At the r²SCAN level, the V_K× defect (site 1 of 2) in K₂TlSbCl₆ [R3, rhombohedral] (cell size N_atoms = 30) shows a mean radial shift ⟨Δr⟩ of the defect's first neighbours (negative if inward) of 0.171 Å and a maximum atomic displacement in the host lattice of 0.329 Å. At the HSE level, CoNi₄Cu₃(11-20) surface [P3m1, trigonal] (slab thickness = 4.9 Å) shows a work function of 4.2 eV. At the PET-OMAD-S (machine-learned potential) level, the Zn_Bi defect in Y₂BiO₂ [I4/mmm, tetragonal] (substituted fraction x = 1/5) shows a substitutional energy of 1.4 eV. According to OFR2, PdCuSn [I4/mmm, tetragonal] has a density of states N(E) averaged over approximately EF ± 0.2 eV of 0.367 states/eV per atom. According to r²SCAN, TiCoAgAl(110) surface [P4mm, tetragonal] (slab thickness = 12.1 Å) has a surface energy of 1.5 J/m2. According to r²SCAN, the Co_Fe defect (4-fold site) in H₃Fe₂O₃Cl [R-3m, rhombohedral] (substituted fraction x = 1/8) (remark: doubtful: the reference from which the result counts may be unsound) has a substitutional energy of 0.1 eV. According to r²SCAN, In₅GaAs₂Sb₄(100) surface [C2, monoclinic] (slab thickness = 6.7 Å) has an electron affinity (EA) of 4.4 eV. According to HSE, a neutral Sr vacancy (5-fold site) in Sr5Al6 [P-6m2] (33-atom cell, Al-rich) (remark: doubtful: it includes the strain energy of another functional's geometry) has a defect formation enthalpy ΔHf of 1.9 eV. According to HSE, a neutral H vacancy in Rb2ZnAsH [P21/m] (30-atom cell, from the pure elements) (remark: doubtful: it includes the strain energy of another functional's geometry) has a defect formation enthalpy ΔHf of 1.0 eV. According to HSE, the Mn_Fe defect (next to 4 Fe and 4 Ni) in Fe₆Co₂PtNi [P4mm, tetragonal] (x_Mn = 16.7%) has a density of states N(E) averaged over approximately EF ± 0.4 eV of 0.317 states/eV per atom, a spin polarisation near the Fermi level of -38.65 %, a net spin magnetisation per cell of 23.89 Bohr magnetons and a maximum site-projected spin moment of 3.548 Bohr magnetons. At the r²SCAN level, CoSi₄ [I4/mmm, tetragonal] shows an a of 3.721 Å and a unit cell dimension c of 10.06 Å. According to SG4, the (100) surface of Ba2Sr2P2O [I4/mmm] (9.6 Å film) has an electron affinity (EA) of 1.3 eV.